Simulation summary

LAK on r2SCAN geometries run on a-InGaZnO4 (cooling rate 3 K/ps), O atom (neighbours Ga at 1.80 Å (which has 3 O), Ga at 1.87 Å (4 O), In at 2.37 Å (5 O); 2.24 Å from the defect) at an O vacancy (charge +1; the missing O was bonded to 2 In, 1 Ga and 1 Zn; nearest metals Ga at 1.6 Å, Zn at 2.0 Å, In at 2.1 Å, In at 2.5 Å and Zn at 3.3 Å) (remark: not checked against measurements; a learned potential made the glass; this form is never the stable one in HSE06) finished: ¹⁷O isotropic hyperfine coupling constant = -39.7 MHz, smallest-magnitude ¹⁷O A-tensor principal component = -28.1 MHz, ¹⁷O hyperfine coupling Ayy (intermediate-magnitude principal value) = -28.3 MHz, principal ¹⁷O hyperfine coupling constant of largest magnitude = -62.8 MHz